DFT results

compound  space group  case  method  remark  result
SnY3N4  Pm-3m  -  r2SCAN  -  crystallographic density Dx 6.32 g/cc; energy above the lowest-energy combination of other phases 148 meV/atom; E_coh 5.67 eV per atom; total density of states (TDOS) at EF 0.16 per eV per atom
Y3SrTe4  P6_3mc  -  r²SCAN+rVV10  -  crystallographic density Dx 5.83 g/cc; energy above the lowest-energy combination of other phases 29 meV/atom; E_coh 4.77 eV per atom; total density of states (TDOS) at EF 0.53 per eV per atom
Ca4GeSe5  I4  -  HSE06  -  computed bandgap energy 2.79 eV
(110) AuAg2 surface  Immm  -  r2SCAN  -  vacuum work function 4.63 eV
Mo2ZrO8  C2/m  -  Boltzmann equation in r²SCAN+rVV10  -  coherence fraction κC/(κP + κC) at 300 K from r2SCAN BTE calculations 20.00 %; κL,max/κL,min at 300 K (r2SCAN, BTE) 1.83; lattice thermal conductivity along the least conductive direction at 300 K (dispersion-corrected r2SCAN) 1.51 W/(m K); average frequency-normalised phonon broadening at 300 K from r2SCAN including dispersion interactions 5.0 %; directionally averaged lattice thermal conductivity κL at 300 K from the r2SCAN phonon BTE 2.12 W/(m K)
Sn2Zn4SeS3Cl8  P2/c  -  r2SCAN  -  bulk elastic modulus 16 GPa
GaIn2Mg3As3Se3  Pmn2_1  -  HSE06  -  atomic volume 26.5 Å3/atom
BiTlO3  R3c  -  HSE06  -  atomic volume 15.7 Å3/atom
CuTe  P-3m1  -  r²SCAN+D4  -  bulk elastic modulus 32 GPa
(11-20) NH4Ga4F12 surface  P3m1  -  r2SCAN  perhaps lowered by a distortion  surface formation energy 0.20 J m⁻²
MgGaCN3  P3m1  -  r²SCANh  -  total (electronic + ionic) dielectric constant 7.9
Ga4B39N32  P-3m1  (0001) surface  r2SCAN  -  vacuum work function 4.00 eV